Calculated properties

When ScIrSn4 (I4/mcm) is calculated with r2SCAN, the solar absorptivity of a planar surface is 44 %, the quasi-static Q_LSPR (−ε1/ε2) at 633 nm is 0.00, the optical reflectance for 633 nm light is 54 %, the visible light transmission (VLT) at 10 nm film thickness is 21 %, the polarization contrast in reflectance at 633 nm is 5 points and the avg. imaginary dielectric constant from band-to-band transitions (800–2500 nm) is 30.4.
When BaIn2Pb2 (I4/mmm) is calculated with r2SCAN, the solar absorptivity of a planar surface is 40 %, the quasi-static Q_LSPR (−ε1/ε2) at 532 nm is 0.20, the optical reflectance for 532 nm light is 61 %, the visible light transmission (VLT) at 10 nm film thickness is 17 % and the polarization contrast in reflectance at 532 nm is 6 points.
When LiAuIn4 (I422) is calculated with r2SCAN, the solar absorptivity of a planar surface is 15 %, the quasi-static Q_LSPR (−ε1/ε2) at 300 nm is 2.62, the optical reflectance for 300 nm light is 80 % and the visible light transmission (VLT) at 10 nm film thickness is 16 %.
When Ta2Se3 (P21/m) is calculated with r2SCAN, the solar absorptivity of a planar surface is 60 %, the visible light transmission (VLT) at 200 nm film thickness is 0.0 %, the optical reflectance for 633 nm light is 35 %, the quasi-static Q_LSPR (−ε1/ε2) at 633 nm is 0.00 and the polarization contrast in reflectance at 633 nm is 2 points.
We ran r2SCAN on TiRuGe (Ima2) and found that its solar absorptivity of a planar surface is 44 %, its quasi-static Q_LSPR (−ε1/ε2) at 633 nm is 0.00, its optical reflectance for 633 nm light is 57 %, its visible light transmission (VLT) at 10 nm film thickness is 15 %, its polarization contrast in reflectance at 633 nm is 5 points and its Ep,mid/Ep,max of the three principal plasma energies is 0.53.
When NiAs-type VP (P63/mmc) is calculated with r2SCAN, the solar absorptivity of a planar surface is 47 %, the quasi-static Q_LSPR (−ε1/ε2) at 633 nm is 0.00, the optical reflectance for 633 nm light is 51 %, the visible light transmission (VLT) at 10 nm film thickness is 28 %, the polarization contrast in reflectance at 633 nm is 10 points and the avg. imaginary dielectric constant from band-to-band transitions (800–2500 nm) is 33.1.
We ran r2SCAN on Nb3GaB5 (P-62m) and found that its solar absorptivity of a planar surface is 32 %, its quasi-static Q_LSPR (−ε1/ε2) at 633 nm is 0.75 and its optical reflectance for 633 nm light is 68 %.
When BaPtP (P-6m2) is calculated with r2SCAN, the solar absorptivity of a planar surface is 48 %, the quasi-static Q_LSPR (−ε1/ε2) at 633 nm is 0.74, the optical reflectance for 633 nm light is 57 %, the visible light transmission (VLT) at 10 nm film thickness is 56 % and the polarization contrast in reflectance at 633 nm is 48 points.
We ran r2SCAN+rVV10 on LiIn3Bi (R3m) and found that its solar absorptivity of a planar surface is 52 %, its quasi-static Q_LSPR (−ε1/ε2) at 532 nm is 0.00, its optical reflectance for 532 nm light is 41 %, its visible light transmission (VLT) at 10 nm film thickness is 31 %, its polarization contrast in reflectance at 532 nm is 10 points and its Ep,mid/Ep,max of the three principal plasma energies is 1.
We ran r2SCAN on Ta2AlC MAX phase (P63/mmc) and found that its solar absorptivity of a planar surface is 47 %, its quasi-static Q_LSPR (−ε1/ε2) at 633 nm is 0.00, its optical reflectance for 633 nm light is 48 %, its visible light transmission (VLT) at 10 nm film thickness is 30 % and its polarization contrast in reflectance at 633 nm is 3 points.
We ran r2SCAN on TaWAs4 (Cm) and found that its solar absorptivity of a planar surface is 53 %, its quasi-static Q_LSPR (−ε1/ε2) at 633 nm is 0.00, its optical reflectance for 633 nm light is 46 % and its visible light transmission (VLT) at 10 nm film thickness is 22 %.
We ran r2SCAN on Zr2PtGa2 (P4/mbm) and found that its solar absorptivity of a planar surface is 49 %, its quasi-static Q_LSPR (−ε1/ε2) at 633 nm is 0.00, its optical reflectance for 633 nm light is 48 % and its visible light transmission (VLT) at 10 nm film thickness is 20 %.
When WTe (P63/m) is calculated with r2SCAN+rVV10, the solar absorptivity of a planar surface is 63 %, the quasi-static Q_LSPR (−ε1/ε2) at 633 nm is 0.00 and the optical reflectance for 633 nm light is 38 %.
When MgPdAs (I4/mmm) is calculated with r2SCAN, the solar absorptivity of a planar surface is 46 %, the quasi-static Q_LSPR (−ε1/ε2) at 633 nm is 0.23, the optical reflectance for 633 nm light is 48 %, the visible light transmission (VLT) at 10 nm film thickness is 45 %, the polarization contrast in reflectance at 633 nm is 11 points and the Ep,mid/Ep,max of the three principal plasma energies is 1.
When ZrSiTe (P4/nmm) is calculated with r2SCAN+rVV10, the solar absorptivity of a planar surface is 56 %, the quasi-static Q_LSPR (−ε1/ε2) at 633 nm is 0.00 and the optical reflectance for 633 nm light is 38 %.
We ran r2SCAN+rVV10 on YSiBr (P-3m1) and found that its solar absorptivity of a planar surface is 49 %, its quasi-static Q_LSPR (−ε1/ε2) at 633 nm is 0.00 and its optical reflectance for 633 nm light is 52 %.